Task: estimate the PBEsol result for In5N3P2 in R-3m, No. 166.
Answer: density of states within about 0.2 eV of the Fermi level 0.236 states/eV per atom, shear modulus (Hill average) 50.11 GPa, Young's modulus (Hill average) 132.3 GPa, elastic constant C11 179.0 GPa, elastic constant C12 106.3 GPa and elastic constant C13 82.59 GPa

Task: estimate the SCAN+rVV10 result for InAuNiSn in P3m1, No. 156.
Answer: density of states within about 0.2 eV of the Fermi level 0.443 states/eV per atom and mean Fermi velocity 8.403 10⁵ m/s

Task: estimate the r2SCAN result for LiAg2Si in Fm-3m, No. 225 (lattice fixed to that of LiCu2Si).
Answer: density of states within about 0.2 eV of the Fermi level 0.184 states/eV per atom, mean Fermi velocity 12.97 10⁵ m/s, Drude plasma energy (mean over directions) 8.425 eV and resistivity times mean free path, ρλ (mean over directions) 9.096 10⁻¹⁶ Ω m²

Q: What does PBEsol give for LiSnAs in P63mc, No. 186?
A: The density of states within about 0.2 eV of the Fermi level is 0.281 states/eV per atom, the elastic constant C11 is 71.95 GPa, the elastic constant C12 is 78.27 GPa, the elastic constant C13 is 6.26 GPa, the elastic constant C33 is 50.98 GPa and the elastic constant C44 is 5.87 GPa.

Q: What does r2SCAN give for VCo3Al2 in P4/mmm, No. 123 ([001] axis strained uniaxially by -2.4%)?
A: The density of states within about 0.2 eV of the Fermi level is 0.508 states/eV per atom, the spin polarisation near the Fermi level is 79.09 %, the largest spin moment on one atom is 0.993 μB, the energy relative to the unstrained cell is 3.099 meV/atom and the uniaxial stress, positive in tension is -4.288 GPa.

Task: estimate the vdW-DF-cx result for Ti3Co2Ga in P4/mmm, No. 123.
Answer: density of states within about 0.2 eV of the Fermi level 1.028 states/eV per atom

Task: estimate the PBEsol result for V3Nb3Pt2 in R32, No. 155 (lattice fixed to that of Ta3Nb3Pt2).
Answer: density of states within about 0.2 eV of the Fermi level 1.451 states/eV per atom, spin polarisation near the Fermi level 17.98 % and largest spin moment on one atom 0.343 μB

Q: What does LAK give for WMo2 in Cmmm, No. 65?
A: The density of states within about 0.2 eV of the Fermi level is 0.453 states/eV per atom.

Q: What does AM05 give for LaZrPd2Sb2 in P-3m1 (remark: doubtful: the average over energy may be far from the value at the Fermi level itself, and can even change the other way)?
A: The density of states within about 0.2 eV of the Fermi level is 0.543 states/eV per atom.

Q: What does PBEsol give for Ta2Nb2CN in P3m1, No. 156?
A: The density of states within about 0.2 eV of the Fermi level is 0.379 states/eV per atom.

Task: estimate the HSE06 result for MgTaAu2 in Pmmm, No. 47.
Answer: density of states within about 0.2 eV of the Fermi level 0.457 states/eV per atom, mean Fermi velocity 7.666 10⁵ m/s, shear modulus (Hill average) 52.07 GPa, Young's modulus (Hill average) 138.0 GPa, Poisson's ratio (Hill average) 0.325 and longitudinal speed of sound in a polycrystal 3.750 km/s

Q: What does vdW-DF2 give for CaCrMnP2 in I-4m2, No. 119 ((100) biaxial strain, ε = +3%)?
A: The density of states within about 0.2 eV of the Fermi level is 0.527 states/eV per atom, the spin polarisation near the Fermi level is -9.59 % and the largest spin moment on one atom is 1.804 μB.

Task: estimate the HSE12 result for Zr3SiS in Cmcm, No. 63.
Answer: density of states within about 0.2 eV of the Fermi level 0.243 states/eV per atom

Q: What does SCAN give for CuPd2Sn in Fm-3m, No. 225?
A: The density of states within about 0.2 eV of the Fermi level is 0.371 states/eV per atom and the mean Fermi velocity is 9.538 10⁵ m/s.

Q: What does vdW-DF3-opt1 give for LaRh2B2O in I4/mmm (+4.5% shear strain between [110] and [001])?
A: The density of states within about 0.2 eV of the Fermi level is 0.352 states/eV per atom, the energy relative to the unstrained cell is 7.363 meV/atom and the shear stress is 4.168 GPa.

Q: What does PBEsol give for Ti5C2N3 in P-6m2?
A: The density of states within about 0.2 eV of the Fermi level is 0.814 states/eV per atom.

Task: estimate the r2SCAN result for BaYCu2Ge2 in P-3m1, No. 164.
Answer: density of states within about 0.2 eV of the Fermi level 0.446 states/eV per atom, Drude plasma energy (mean over directions) 3.126 eV, Drude plasma energy (in the basal plane) 3.331 eV, Drude plasma energy (along c) 2.668 eV, resistivity times mean free path, ρλ (mean over directions) 24.12 10⁻¹⁶ Ω m² and resistivity times mean free path, ρλ (in the basal plane) 22.47 10⁻¹⁶ Ω m²

Q: What does PBEsol give for Cu3Sn in P63/mmc, No. 194 (under +0.75% shear between [1-100] and [11-20]) (remark: doubtful)?
A: The density of states within about 0.2 eV of the Fermi level is 0.288 states/eV per atom.

Q: What does r2SCAN give for Zr3MnO in Pm-3m, No. 221 ([110] axis strained uniaxially by -2%)?
A: The density of states within about 0.2 eV of the Fermi level is 0.712 states/eV per atom, the spin polarisation near the Fermi level is -31.46 %, the largest spin moment on one atom is 4.089 μB, the energy relative to the unstrained cell is 3.325 meV/atom and the uniaxial stress, positive in tension is -2.979 GPa.

Q: What does HSE06 give for Zr2MoAu in Fm-3m, No. 225?
A: The density of states within about 0.2 eV of the Fermi level is 0.692 states/eV per atom, the mean Fermi velocity is 4.382 10⁵ m/s, the shear modulus (Hill average) is 55.06 GPa, the Young's modulus (Hill average) is 148.0 GPa, the elastic constant C11 is 218.9 GPa and the elastic constant C12 is 128.0 GPa.

Task: estimate the MS1 result for CrFe4Pd in F-43m, No. 216.
Answer: density of states within about 0.2 eV of the Fermi level 0.862 states/eV per atom, spin polarisation near the Fermi level -44.06 % and largest spin moment on one atom 2.688 μB

Task: estimate the r2SCAN result for Co3N in P6322, No. 182 ([0001] axis strained uniaxially by +0.75%).
Answer: density of states within about 0.2 eV of the Fermi level 0.942 states/eV per atom, spin polarisation near the Fermi level -70.27 %, largest spin moment on one atom 1.315 μB, energy relative to the unstrained cell 0.340 meV/atom and uniaxial stress, positive in tension 1.427 GPa

Task: estimate the LDA result for PtNbSe4 in P2/m, No. 10 (lattice fixed to that of ZrNbSe4).
Answer: density of states within about 0.2 eV of the Fermi level 0.546 states/eV per atom

Task: estimate the HSE06 result for TaAl5 in P4/mmm.
Answer: density of states within about 0.2 eV of the Fermi level 0.437 states/eV per atom